Simulation summary

Calculations on the (01$\bar{1}$2) surface of ZnBaO$_2$ (P3$_1$21) with r²SCAN (remark: on (01−12), C next to Ba, H to O) yield a r2SCAN final-state (FS) energy of CH$_4$ split into neighbouring adsorbates of 0.38 eV.

With r²SCAN, we obtain for the (041) surface of Rh$_5$Ge$_3$ (Pbam) (remark: on (041), nearest to Rh) a r2SCAN final-state (FS) energy of CH$_4$ split into neighbouring adsorbates of -0.13 eV.

With r²SCAN, we obtain for the (21-2) surface of Ni2IrPt2Cu9Ga2 (P2/m) (remark: on (21−2), C next to Ir, H to Cu and Ir) a r2SCAN final-state (FS) energy of CH$_4$ split into neighbouring adsorbates of -0.26 eV.

With r²SCAN, we obtain for the (110) surface of AuBe5-type Cu$_5$Zr (remark: on (110), nearest to Cu) a r2SCAN final-state (FS) energy of CH$_4$ split into neighbouring adsorbates of -0.72 eV.

Calculations on the (10$\bar{1}$1) surface of Hf$_2$Y (P6/mmm) with r²SCAN (remark: on (10−11), next to Hf and Y) yield a r2SCAN final-state (FS) energy of CH$_4$ split into neighbouring adsorbates of -1.46 eV.

Calculations on the (311) surface of Cu$_4$MgDy (F$\bar{4}$3m) with r²SCAN (remark: on the MgCu3 side of (311), C next to Cu and Dy, H to Cu, Dy and Mg) yield a r2SCAN final-state (FS) energy of CH$_4$ split into neighbouring adsorbates of -0.36 eV.

Calculations on the (231) surface of Cu$_5$NiCa$_6$As$_6$ (Amm2) with r²SCAN (remark: on the NiCu3As2 side of (231), C next to Ca and Ni, H to Ca, Cu and Ni) yield a r2SCAN final-state (FS) energy of CH$_4$ split into neighbouring adsorbates of -0.65 eV.

With r²SCAN, we obtain for the (011) surface of WV$_{12}$Ta$_6$TiS$_{38}$ (P1) (remark: on the first side of (011), C next to V, H to S) a r2SCAN final-state (FS) energy of CH$_4$ split into neighbouring adsorbates of 1.30 eV.